Calculated properties

## porous OSG (SiCOH) with CH3/Si = 2/3 (Si₂₇C₁₈O₄₅H₅₄ cell), reaction Si-CH3 + HBr → Si-Br + CH4 of one molecule with one Si-CH3 bond, one representative 1.84 Å Si–C bond, first shell of attacked Si: 3 O + 1 C, of leaving C: 3 H + 1 Si at 110°, 110° and 112° from the bond, values at the reaction saddle point
r²SCAN+rVV10 results
remark: the glass is a bond-switching model
Bader atomic charge Q of the attacked silicon centre: 3.16 e
net Bader charge on the departing C: -0.36 e
net Bader charge on the reacting molecule's Br: -0.66 e
net atomic charge of the transferred H from Bader analysis: -0.03 e

## amorphous SiOₓ with x = 1.5 (modelled as Si44O66), reaction Si-O + HCl → Si-Cl + H-O of one molecule with one Si-O bond, at one 1.66 Å bond picked for a low transition state, with the attacked Si bonded to 2 O and 2 Si, and the leaving O to 2 Si at an angle of 145° to the bond, at the transition state
r²SCAN+rVV10 results
remark: the glass is a bond-switching model
Bader atomic charge Q of the attacked silicon centre: 1.64 e
net Bader charge on the departing O: -1.49 e
net Bader charge on the reacting molecule's Cl: -0.72 e
net atomic charge of the transferred H from Bader analysis: 0.66 e

## amorphous SiOCN with 11% H (modelled as Si40O40N18C10H14), reaction Si-C + HCl → Si-Cl + H-C of one molecule with one Si-C bond, at one 2.02 Å bond picked as typical, with the attacked Si bonded to 2 O and 2 C, and the leaving C to 4 Si at angles of 100°, 110° and 122° to the bond, in the product
r²SCAN+rVV10 results
remark: the glass is a bond-switching model; other bonds change too
Bader atomic charge Q of the attacked silicon centre: 3.11 e
net Bader charge on the departing C: -2.20 e
net Bader charge on the reacting molecule's Cl: -0.76 e
net atomic charge of the transferred H from Bader analysis: 0.07 e

## Si₃₂C₁₆O₄₈H₃₂ supercell representing OSG (SiCOH) with one CH₂ bridge per three oxygen bridges, reaction Si-O + CH3OH → Si-OCH3 + H-O of one molecule with one Si-O bond, reactant complex at a single typical site: bond length 1.62 Å, Si under attack with 3 O and 1 C neighbors, departing O with 2 Si neighbors and a bond angle of 133°
r²SCAN+rVV10 results
remark: the glass is a bond-switching model
Bader atomic charge Q of the attacked silicon centre: 3.15 e
net Bader charge on the departing O: -1.64 e
net Bader charge on the reacting molecule's O: -1.19 e
net atomic charge of the transferred H from Bader analysis: 0.61 e

## silicon-rich hydrogenated amorphous silicon nitride (SiN:H) with 13% H (modelled as Si52N56H16), reaction Si-N + HCl → Si-Cl + H-N of one molecule with one Si-N bond, at one 1.78 Å bond picked for a low transition state, with the attacked Si bonded to 3 N and 1 Si, and the leaving N to 3 Si at angles of 103° and 113° to the bond, at the transition state
r²SCAN+rVV10 results
remark: the glass is a bond-switching model; the attacked bond doesn't fully break
Bader atomic charge Q of the attacked silicon centre: 2.67 e
net Bader charge on the departing N: -2.18 e
net Bader charge on the reacting molecule's Cl: -0.61 e
net atomic charge of the transferred H from Bader analysis: 0.44 e